Computed values

Task: estimate the r2SCAN+U result for Tl2MnF6 (F-43m).
Answer: crystallographic density Dx 6.17 g/cc and energy relative to competing phases 77 meV atom⁻¹